Ca₃VO₄ [P2/c, no. 13]
functional: r2SCAN
total magnetic moment per atom: 0.00 Bohr magnetons per atom

BaSr₈As₆ [R3̄, no. 148]
functional: LDA
effective mass of electrons: 0.43 mₑ

ordered AlP₀.₄As₀.₂Sb₀.₄ [I4̄m2, no. 119]
functional: evGW0@r2SCAN
calculated electronic band gap: 1.64 eV

Al2TeSe4 [I4/m], -1% biaxial strain in the (001) plane
functional: r2SCAN+D3(BJ)
calculated electronic band gap: 1.71 eV

Si₅C₃Ge₂ [I4̄m2, no. 119], under biaxial strain of +1.6% in the (001) plane
functional: GFN1-xTB (tight binding)
atomic volume: 15.4 A^3/atom

CsNaO₂Cl [Cm, no. 8]
functional: SevenNet-0 (machine-learned potential)
remark: doubtful: it relaxed to a cell whose proportions differ from the given one's by over 8%; without LO-TO splitting
ω_max(Γ): 1154 1/cm

InZnRhO₄ [Imma, no. 74]
functional: r2SCAN+rVV10
formation energy from the elements: -1.48 eV/atom

ordered Mg₀.₂Zn₀.₈S₀.₆Te₀.₄ [R3m, no. 160]
functional: PBEsol
remark: without LO-TO splitting
ω_max(Γ): 334 1/cm